| formula | space group | system | method | calculated electronic band gap [eV] | lab value |
|---|---|---|---|---|---|
| La$_{3}$AgSiS$_{7}$ | P6$_{3}$ | ε$_{biax}$ = -1% in the (0001) plane | HSE06 | 2.97 | - |
| TiO$_{2}$ | P2$_{1}$/c | at the lattice parameters of HfO$_{2}$ | GW (G₀W₀@PBEsol) | 4.16 | unstrained TiO2 (phase not stated): band gap = 3.03 eV (0 K) |